| Formula | Case | Theory | Remark | Result |
|---|---|---|---|---|
| a Si vacancy near the interface of nitrided SiO2 on Si(110) | 8.4 Å into the Si from interface 1, at a site bonded to 4 Si | hybrid DFT (HSE06) | one site in one model | M_tot (spin) for charge state 0 0.00 Bohr magnetons; R_min(Si-Si) across the vacancy (charge 0) 2.84 Å |
| C on Si's site near the interface of nitrided SiO2 on the polar faces of 4H-SiC | 3.9 Å into the 4H-SiC from interface 2, the C face, (000-1), of 4H-SiC against nitrided SiO2, at a site bonded to 4 C | hybrid DFT (HSE06) | one site in one model | M_tot (spin) for charge state 0 0.00 Bohr magnetons; nearest-neighbor distance of the C atom, to C, charge state 0 1.664 Å; intrinsic atomic orbital (IAO) partial charge of C in charge state 0 0.09 e |
| an As vacancy with added NH near the interface of Al2O3 on As-terminated In0.5Ga0.5As(001) | 1.1 Å into the In0.5Ga0.5As from interface 1, the upper As-terminated (001) face of In0.5Ga0.5As against Al2O3 | hybrid DFT (HSE06) | one site in one model | M_tot (spin) for charge state -1 0.00 Bohr magnetons |
| one B atom on free-standing monolayer h-BN with a 21.8° tilt boundary of pentagons and heptagons, with B-B bonds | the relaxed defect's two sides differ, and one is called the upper, at the transition state for passing through | rev-vdW-DF2 on r²SCAN+rVV10 geometries | bonds of the sheet break open; the top is no saddle, but the path's highest minimum; changing places with one of the sheet's atoms may be far easier | total spin magnetic moment 1 Bohr magnetons |